Computed values

We ran r2SCAN+SOC on electrons in TlTmS2 (R-3m, rhombohedral) and found that its thermopower S with 1e+18 carriers/cm³ at 900 K is -726 μV/K, its thermopower S with 1e+19 carriers/cm³ at 900 K is -528 μV/K, its thermopower S with 1e+20 carriers/cm³ at 900 K is -331 μV/K and its thermopower S with 1e+21 carriers/cm³ at 900 K is -147 μV/K. We ran r2SCAN+SOC on electrons in ZnSe (R3m) and found that its thermopower S with 1e+18 carriers/cm³ at 900 K is -380 μV/K, its thermopower S with 1e+19 carriers/cm³ at 900 K is -193 μV/K and its thermopower S with 1e+20 carriers/cm³ at 900 K is -66 μV/K. We ran HSE06+SOC on electrons in C4H10CaN2O10 (C2/c, monoclinic) (remark: The electrons are so heavy that they may hop rather than move in bands, which the calculation assumes) and found that its thermopower S with 1e+18 carriers/cm³ at 900 K is -778 μV/K, its thermopower S with 1e+19 carriers/cm³ at 900 K is -579 μV/K, its thermopower S with 1e+20 carriers/cm³ at 900 K is -380 μV/K and its thermopower S with 1e+21 carriers/cm³ at 900 K is -180 μV/K. When electrons in normal spinel Mg2SnO4 (Fd-3m) is calculated with r2SCAN+SOC, the thermopower S with 1e+18 carriers/cm³ at 900 K is -490 μV/K, the thermopower S with 1e+19 carriers/cm³ at 900 K is -295 μV/K and the thermopower S with 1e+20 carriers/cm³ at 900 K is -124 μV/K. We ran HSE06+SOC on holes in Ag2SiS3 (P2_1/c, monoclinic) and found that its thermopower S with 1e+18 carriers/cm³ at 900 K is 762 μV/K, its thermopower S with 1e+19 carriers/cm³ at 900 K is 564 μV/K, its thermopower S with 1e+20 carriers/cm³ at 900 K is 366 μV/K and its thermopower S with 1e+21 carriers/cm³ at 900 K is 176 μV/K. We ran HSE06+SOC on electrons in Zn8TeSe7 (F-43m, cubic) and found that its thermopower S with 1e+18 carriers/cm³ at 900 K is -387 μV/K, its thermopower S with 1e+19 carriers/cm³ at 900 K is -200 μV/K and its thermopower S with 1e+20 carriers/cm³ at 900 K is -68 μV/K. We ran r2SCAN+SOC on electrons in Cu2CdSnTe2S2 (Fmm2, orthorhombic) (remark: The undoped crystal's own electrons and holes change the coefficient by 10 μV/K or more up to 10¹⁸ per cm³ at 300 K, up to 10¹⁹ at 600 K and up to 10²⁰ at 900 K, and the second set's often at heavier doping and lower temperature too. Those values hang on the gap, and on giving electrons and holes the same relaxation time. r2SCAN usually makes a gap too narrow. HSE06 gives these bands a gap of 0.53 eV) and found that its thermopower S with 1e+18 carriers/cm³ at 900 K is -50 μV/K, its thermopower S with 1e+19 carriers/cm³ at 900 K is -70 μV/K and its thermopower S with 1e+20 carriers/cm³ at 900 K is -122 μV/K. We ran HSE06+SOC on electrons in B2 IrAl (Pm-3m, cubic) and found that its thermopower S with 1e+18 carriers/cm³ at 900 K is -8 μV/K, its thermopower S with 1e+19 carriers/cm³ at 900 K is -8 μV/K, its thermopower S with 1e+20 carriers/cm³ at 900 K is -9 μV/K and its thermopower S with 1e+21 carriers/cm³ at 900 K is -11 μV/K. We ran r2SCAN+SOC on holes in Na2PtS2 (Cmc2_1, orthorhombic) (remark: The undoped crystal's own electrons and holes change the coefficient by 10 μV/K or more up to 10¹⁸ per cm³ at 900 K, and the second set's often at heavier doping and lower temperature too. Those values hang on the gap, and on giving electrons and holes the same relaxation time. r2SCAN usually makes a gap too narrow. HSE06 gives these bands a gap of 2.26 eV) and found that its thermopower S with 1e+18 carriers/cm³ at 900 K is 789 μV/K, its thermopower S with 1e+19 carriers/cm³ at 900 K is 634 μV/K, its thermopower S with 1e+20 carriers/cm³ at 900 K is 436 μV/K and its thermopower S with 1e+21 carriers/cm³ at 900 K is 237 μV/K. We ran HSE06+SOC on holes in SrYGa3O7 (Cmm2, orthorhombic) and found that its thermopower S with 1e+18 carriers/cm³ at 900 K is 824 μV/K, its thermopower S with 1e+19 carriers/cm³ at 900 K is 625 μV/K, its thermopower S with 1e+20 carriers/cm³ at 900 K is 427 μV/K and its thermopower S with 1e+21 carriers/cm³ at 900 K is 230 μV/K. When holes in cesium tetrafluoroborate (CsBF4) (Pnma, orthorhombic) is calculated with r2SCAN+SOC (remark: The holes are so heavy that they may hop rather than move in bands, which the calculation assumes), the thermopower S with 1e+18 carriers/cm³ at 900 K is 920 μV/K, the thermopower S with 1e+19 carriers/cm³ at 900 K is 721 μV/K, the thermopower S with 1e+20 carriers/cm³ at 900 K is 523 μV/K and the thermopower S with 1e+21 carriers/cm³ at 900 K is 324 μV/K. We ran HSE06+SOC on electrons in Ag5(AsO4)F2 (Amm2, orthorhombic) and found that its thermopower S with 1e+18 carriers/cm³ at 900 K is -504 μV/K, its thermopower S with 1e+19 carriers/cm³ at 900 K is -312 μV/K and its thermopower S with 1e+20 carriers/cm³ at 900 K is -136 μV/K. When electrons in La2Hf2O7 (Cmc21) is calculated with HSE06+SOC, the thermopower S with 1e+18 carriers/cm³ at 900 K is -662 μV/K, the thermopower S with 1e+19 carriers/cm³ at 900 K is -464 μV/K, the thermopower S with 1e+20 carriers/cm³ at 900 K is -266 μV/K and the thermopower S with 1e+21 carriers/cm³ at 900 K is -86 μV/K. We ran HSE06+SOC on electrons in Ca3Si9B36C (R3m, rhombohedral) and found that its thermopower S with 1e+18 carriers/cm³ at 900 K is -600 μV/K, its thermopower S with 1e+19 carriers/cm³ at 900 K is -402 μV/K, its thermopower S with 1e+20 carriers/cm³ at 900 K is -210 μV/K and its thermopower S with 1e+21 carriers/cm³ at 900 K is -77 μV/K. When holes in Ba5Sb2OSe (P4/mmm) is calculated with HSE06+SOC, the thermopower S with 1e+18 carriers/cm³ at 900 K is 505 μV/K, the thermopower S with 1e+19 carriers/cm³ at 900 K is 321 μV/K, the thermopower S with 1e+20 carriers/cm³ at 900 K is 145 μV/K and the thermopower S with 1e+21 carriers/cm³ at 900 K is 68 μV/K. We ran r2SCAN+SOC on holes in Sr3Y2O6 (I4/mmm, tetragonal) and found that its thermopower S with 1e+18 carriers/cm³ at 900 K is 743 μV/K, its thermopower S with 1e+19 carriers/cm³ at 900 K is 545 μV/K, its thermopower S with 1e+20 carriers/cm³ at 900 K is 351 μV/K and its thermopower S with 1e+21 carriers/cm³ at 900 K is 184 μV/K.